Calculated properties

When Oᵢ diffusion in hexagonal niobium disilicide (P6₂22) (parallel to the (001) plane, where diffusion is fastest, p(O₂) = 1 bar, dilute limit, compound formation neglected) is calculated with r²SCAN + harmonic transition-state theory (remark: not checked against measurements; reaching this path from the most stable site may cost more), the log₁₀[Φ/(atoms m⁻¹ s⁻¹)] at 800 °C is 16.5.
When a Zn atom (bonded to 5 O; 2.68 Å from the defect) at an O vacancy (charge +2; the missing O was bonded to 2 In and 2 Zn; nearest metals In at 2.4 Å, In at 2.7 Å, Zn at 2.7 Å, Zn at 2.7 Å and Zn at 2.7 Å) in non-crystalline In-Zn oxide of metal composition In:Zn = 1:1 is calculated with r2SCAN (remark: such values missed their lab check; a learned potential made the glass), the C_Q(⁶⁷Zn) is 18.7 MHz and the electric-field-gradient (EFG) asymmetry η is 0.66.
When the protonolysis reaction Nb(CH₃O)₅(g) + N₂H₄(g) → Nb(NH₂NH)(CH₃O)₄(g) + CH₃OH(g) is calculated with PW6B95-D3(BJ)//ωB97X-D3(BJ) (remark: the same calculation in ωB97M-V missed its lab check on activation energies; the saddle lies below the separated products), the activation enthalpy at 298 K relative to the separated reactants on the singlet surface is 15.4 kJ mol⁻¹.
When the SiH₃N(CH₃)₂* → N(CH₃)₂* + SiH₃* step on Si-terminated CoSi₂(111) already holding 3.6 CO* per nm² (periodic surface cell of 1.12 square nanometres) is calculated with RPBE//rev-vdW-DF2 (remark: a lower path may have been missed; the reactant is unbound in this method, so this means little), the ETS − EIS, with the adsorbed reactant as initial state is 0.78 eV.
When Si diffusion along the coincidence interface of Ir(111) with Ti-terminated TiN(111) (matched at 16:13 surface cells, rotated by 13.9°, TiN strained by 0.8% and 0.8%) is calculated with PBEsol (remark: the same calculation in r2SCAN missed its lab check; an idealized interface), the substitutional Si energy relative to the most stable Si site there is 0.00 eV.
We ran ωB97M-V/C-PCM//B3LYP-D4 on the aqueous cleavage of the Ge-O bond of Ge(OH)3-OH by HF with H3O⁺ (3 further explicit waters, etchant at 1 mol/L, its parts already together, associative path) (remark: this method missed its lab check; the change with temperature is unreliable) and found that its log10 of the pseudo-first-order Eyring rate constant per bond in s⁻¹ at 80 °C and 1 mol/L preassociated etchant is 6.1.
We ran r²SCAN+rVV10 on a Ga atom (bonded to 3 C, and to N of the surface) of intact adsorbed GaEt3 on bare AlN (101̄0) substrate (adsorbed at a surface density of 1.08 × 10¹⁴ per cm²) (remark: at best metastable, as a reacted form is lower) and found that its smallest bond length d(Ga–C) is 1.98 Å, its length of the longest gallium–carbon bond is 2.31 Å, its Ga–N(surf) bond length is 1.97 Å and its height relative to the topmost heavy atom of the surface before adsorption is 2.0 Å.
When a surface Zr atom (bonded to H and 6 O; 0.9 Å below the adsorbate-free surface's top heavy atom; one of 2 alike) beside intact adsorbed SiH4 on bare monoclinic ZrO2(-111) (coverage 0.75 per nm²) is calculated with HSE06 ΔSCF on r²SCAN+rVV10 geometries (remark: its lab check passed, but had no case like this; its calibration, in a metal, may not carry over; at best metastable, as a reacted form is lower; less sure for a transition metal in a compound), the EB(Zr 3d5/2) (adsorbate-free surface E_vac = 0, calibrated to one experimental line) is 186.60 eV.